| Crystal | System | Theory | Remark | Closest-approach distance at 1000 eV [angstrom] | Closest-approach distance at 3000 eV [angstrom] |
|---|---|---|---|---|---|
| an isolated pair of neutral Na and Lu atoms | lowest electronic state found, head-on collision, by centre-of-mass energy | scalar-relativistic CCSD(T) | not checked against measurements | 0.519 | 0.357 |